Calculated properties

| formula | case | theory | remark | result |
|---|---|---|---|---|
| freestanding HfO2 membrane with (100) faces and 6 cation layers, derived from the centrosymmetric Pbcn polymorph | Miller indices referred to a 4.9 × 5.7 × 5.2 Å cell, 1 H2O adsorbed per 30 Å² surface cell on each side | r2SCAN+rVV10 | not checked against measurements | mean bond length of O bound to 2 cations (at the surface) 1.99 Å; mean Bader charge of O bound to 2 cations (at the surface) -1.25 e; mean bond length of O bound to 3 cations (at the surface) 2.08 Å; mean Bader charge of O bound to 3 cations (at the surface) -1.32 e; mean bond length of OH bound to 1 cation (at the surface) 1.94 Å; mean Bader charge of OH bound to 1 cation (at the surface) -0.66 e |
| unsupported 8-cation-layer Hf0.5Zr0.5O2 (011) slab cleaved from the monoclinic P21/c phase | Hf and Zr occupying alternate planes, -1.5% equibiaxial strain, adsorbate-free | r2SCAN+rVV10 | not checked against measurements | mean bond length of O bound to 2 cations (at the face with the higher vacuum level) 2.00 Å; mean Bader charge of O bound to 2 cations (at the face with the higher vacuum level) -1.24 e; mean bond length of O bound to 3 cations (at the face with the higher vacuum level) 2.12 Å; mean Bader charge of O bound to 3 cations (at the face with the higher vacuum level) -1.32 e |
| freestanding (011)-oriented ZrO2 thin film 3 cation layers thick, cut from the ferroelectric orthorhombic Pca2_1 phase | polar axis ∥ c, adsorbate-free, P+ and P− faces refer to the as-cut slab | r2SCAN+rVV10 | not checked against measurements; the film left that phase as it relaxed, and what it became depends on the search | mean bond length of O bound to 2 cations (at the polarization's positive face) 2.03 Å; mean Bader charge of O bound to 2 cations (at the polarization's positive face) -1.31 e; mean bond length of O bound to 3 cations (at the polarization's positive face) 2.15 Å; mean Bader charge of O bound to 3 cations (at the polarization's positive face) -1.31 e |